With DFT (PBEsol), we obtain for CsRb2KH4 (P4/mmm) an orientationally averaged electronic relative permittivity εr,∞ of 3.021, a static refractive index n(0) averaged over directions of 1.738 and a signed birefringence (nε − nω) of 0.005.
With DFT (r2SCAN), we obtain for Mg4InGaSb2N8 (Pm) an orientationally averaged electronic relative permittivity εr,∞ of 5.318 and a static refractive index n(0) averaged over directions of 2.306.
Calculations on CsRbSiH6 (F-43m) with DFT-LDA yield an orientationally averaged electronic relative permittivity εr,∞ of 3.439, a static refractive index n(0) averaged over directions of 1.855 and a signed birefringence (nε − nω) of 0.000.
With r²SCAN+D3(BJ)-ATM, we obtain for SiCN2 (Pmn21) an orientationally averaged electronic relative permittivity εr,∞ of 5.131 and a static refractive index n(0) averaged over directions of 2.265.
With DFT (r2SCAN), we obtain for Al2S2Te (I41md) an orientationally averaged electronic relative permittivity εr,∞ of 5.061, a static refractive index n(0) averaged over directions of 2.250 and a signed birefringence (nε − nω) of -0.056.
Calculations on RbCa2Cl5 (Immm) with DFT-LDA yield an orientationally averaged electronic relative permittivity εr,∞ of 2.984, a static refractive index n(0) averaged over directions of 1.728 and a lowest optical phonon frequency at Γ (imaginary shown as negative) of 54.29 1/cm.
Calculations on Sn3GeSe8 (C2) with DFT (PBEsol) (remark: doubtful) yield an orientationally averaged electronic relative permittivity εr,∞ of 8.267 and a static refractive index n(0) averaged over directions of 2.875.
With DFT (r2SCAN), we obtain for SrS3 (P-421m) an orientationally averaged electronic relative permittivity εr,∞ of 5.690 and a static refractive index n(0) averaged over directions of 2.385.
Calculations on HfSeH2 (R3m) with DFT (PBEsol) (remark: doubtful) yield an orientationally averaged electronic relative permittivity εr,∞ of 20.01 and a static refractive index n(0) averaged over directions of 4.474.
Calculations on Rb2RuO2Cl4 (I4/mmm) with DFT (PBEsol) yield an orientationally averaged electronic relative permittivity εr,∞ of 3.061 and a static refractive index n(0) averaged over directions of 1.750.
Calculations on LaYO3 (lanthanum yttrium oxide) (P-6m2) with DFT (r2SCAN) yield an orientationally averaged electronic relative permittivity εr,∞ of 3.373, a static refractive index n(0) averaged over directions of 1.836 and a signed birefringence (nε − nω) of 0.223.
Calculations on Ba4CaSe5 (I4/mmm) with r²SCAN+D4 yield an orientationally averaged electronic relative permittivity εr,∞ of 4.829, a static refractive index n(0) averaged over directions of 2.197 and a signed birefringence (nε − nω) of 0.002.
Calculations on BaSnSeO6 (P312) with AM05 yield an orientationally averaged electronic relative permittivity εr,∞ of 3.533, a static refractive index n(0) averaged over directions of 1.880 and a signed birefringence (nε − nω) of -0.142.
With DFT (PBEsol), we obtain for Rb2SiF2Cl4 (C2/m) an orientationally averaged electronic relative permittivity εr,∞ of 2.470 and a static refractive index n(0) averaged over directions of 1.572.
With DFT (PBEsol), we obtain for cubic cadmium telluride (shear strain of +1.12% between the [001] and [110] directions) (remark: doubtful) an orientationally averaged electronic relative permittivity εr,∞ of 9.058, a mean κ_lat (T = 300 K) of 6.611 W m⁻¹ K⁻¹, a mean κ_lat of the monoisotopic crystal at T = 300 K of 6.769 W m⁻¹ K⁻¹ and a static refractive index n(0) averaged over directions of 3.010. As measured, unstrained CdTe (F-43m) has a thermal conductivity of 0.06 W/(cm K) (300 K). As measured, unstrained CdTe (zincblende, F-43m) has an electronic permittivity of 7.18 and a refractive index of 2.75 (at 1400 nm, 300 K).
Calculations on KCd2AlSe4 (I-4) (pressurized to 2 GPa) with DFT (PBEsol) (remark: doubtful) yield an orientationally averaged electronic relative permittivity εr,∞ of 6.000 and a static refractive index n(0) averaged over directions of 2.450.
Calculations on PbMg4TeS2Se2 (Cm) with DFT (PBEsol) yield an orientationally averaged electronic relative permittivity εr,∞ of 8.477 and a static refractive index n(0) averaged over directions of 2.912.
Calculations on Li2RaPbSe4 (I-42m) with DFT (PBEsol) (remark: doubtful) yield an orientationally averaged electronic relative permittivity εr,∞ of 7.358 and a static refractive index n(0) averaged over directions of 2.713.
With N12, we obtain for MgAs2O6 (C2/m) an orientationally averaged electronic relative permittivity εr,∞ of 3.266 and a static refractive index n(0) averaged over directions of 1.807.
Calculations on zinc-blende ZnSe (F-43m) (+2.25% uniaxial strain along [110]) with DFT (PBEsol) (remark: doubtful) yield an orientationally averaged electronic relative permittivity εr,∞ of 7.479 and a static refractive index n(0) averaged over directions of 2.735. Measurements on unstrained ZnSe (F-43m) find an electronic permittivity of 5.7 and a refractive index of 2.44 (at 2000 nm, 298 K).
Calculations on Sr2Ca3Bi2O2 (P-4m2) with DFT (PBEsol) (remark: doubtful) yield an orientationally averaged electronic relative permittivity εr,∞ of 9.677 and a static refractive index n(0) averaged over directions of 3.111.
With DFT (PBEsol), we obtain for Cs6Au2IBr3 (C2) an orientationally averaged electronic relative permittivity εr,∞ of 3.070 and a static refractive index n(0) averaged over directions of 1.752.
With DFT (PBEsol), we obtain for Ga3AlPAs3 (Pmm2) (-3% biaxial strain in the (001) plane) (remark: doubtful) an orientationally averaged electronic relative permittivity εr,∞ of 11.61 and a static refractive index n(0) averaged over directions of 3.407.
Calculations on Au2Al2Se3Te (C2) with DFT (PBEsol) (remark: doubtful) yield an orientationally averaged electronic relative permittivity εr,∞ of 10.01 and a static refractive index n(0) averaged over directions of 3.164.
With DFT (r2SCAN), we obtain for NaLiCl2 (Amm2) an orientationally averaged electronic relative permittivity εr,∞ of 2.262 and a static refractive index n(0) averaged over directions of 1.504.
Calculations on Mg2AgInSe4 (I-42m) (biaxially strained by +0.75% in the (100) plane) with DFT (PBEsol) (remark: doubtful) yield an orientationally averaged electronic relative permittivity εr,∞ of 6.719 and a static refractive index n(0) averaged over directions of 2.592.
Calculations on NaBrF2 (P63/mmc) (pressurized to 8 GPa) with DFT (PBEsol) (remark: doubtful) yield an orientationally averaged electronic relative permittivity εr,∞ of 2.699 and a static refractive index n(0) averaged over directions of 1.643.
With DFT (r2SCAN), we obtain for CsLaS2 (R3m) an orientationally averaged electronic relative permittivity εr,∞ of 4.399, a static refractive index n(0) averaged over directions of 2.097 and a signed birefringence (nε − nω) of -0.142.
Calculations on MoO3 (molybdenum trioxide) (P63) with HLE16 yield an orientationally averaged electronic relative permittivity εr,∞ of 5.784, a static refractive index n(0) averaged over directions of 2.405 and a signed birefringence (nε − nω) of -0.101. Experimentally, MoO3 (Pnma) has an electronic permittivity of 5.7 and a refractive index of 2.3.
With DFT (PBEsol), we obtain for Rb3ICl2F6 (C2/m) an orientationally averaged electronic relative permittivity εr,∞ of 2.170 and a static refractive index n(0) averaged over directions of 1.473.
Calculations on MgCdZn2Te3S (Cm) with DFT (PBEsol) (remark: doubtful) yield an orientationally averaged electronic relative permittivity εr,∞ of 7.721 and a static refractive index n(0) averaged over directions of 2.779.
With DFT (PBEsol), we obtain for KNa2P (Fm-3m) (remark: doubtful) an orientationally averaged electronic relative permittivity εr,∞ of 7.060 and a static refractive index n(0) averaged over directions of 2.657.